Computed values

At the r²SCAN level, a neutral Au vacancy (V_Au) (site 2 of 2) in Ba6PtAu2P (space group R3) (40-atom supercell) shows a DOS near EF (about ±0.4 eV) of 0.745 states/eV per atom. According to HSE06, Sr2MgZn (space group R3m) has a DOS near EF (about ±0.4 eV) of 0.791 states/eV per atom. According to BEEF-vdW, the neutral P self-interstitial (P_i) in CuGe2P3 (space group Imm2) (30-atom supercell) has a DOS near EF (about ±0.4 eV) of 0.141 states/eV per atom. At the HISS level, a neutral As vacancy (V_As) in La6Sb3As2Te (space group C2/m) (36-atom supercell) shows a DOS near EF (about ±0.4 eV) of 0.279 states/eV per atom.